Task: estimate the r²SCAN result for the 193Ir Mössbauer effect in IrPtZn4Ge2 [P-6m2, hexagonal].
Answer: quadrupolar splitting for Ir 0.34 mm/s, EFG tensor eigenvalue V_zz for Ir 2.23 ×10²¹ V/m² and iridium electric field gradient (EFG) asymmetry parameter 0.00

Q: What does r²SCAN give for the 189Os Mössbauer effect in RuOsTe4 [P2/m, monoclinic]?
A: The electric quadrupole interaction parameter eQV_zz for osmium is -8.07 mm/s, the EFG tensor eigenvalue V_zz for Os is -11.3 ×10²¹ V/m² and the osmium electric field gradient (EFG) asymmetry parameter is 0.52.

Q: What does r²SCAN give for KVO2(SeO4)·3H2O [P21, monoclinic]?
A: The rms vibrational amplitude of potassium along a single axis at T = 298 K is 0.157 angstrom, the rms vibrational amplitude of vanadium along a single axis at T = 298 K is 0.105 angstrom, the rms vibrational amplitude of hydrogen along a single axis at T = 298 K is 0.189 angstrom, the rms vibrational amplitude of selenium along a single axis at T = 298 K is 0.100 angstrom and the rms vibrational amplitude of oxygen along a single axis at T = 298 K is 0.139 angstrom.

Q: What does r²SCAN give for Gd2W4O15 [P21/c, monoclinic] (at 300 K)?
A: The lattice thermal conductivity along the a axis is 1.4 W m-1 K-1, the lattice thermal conductivity along the b axis is 1.4 W m-1 K-1 and the phonon thermal conductivity parallel to c is 1.1 W m-1 K-1.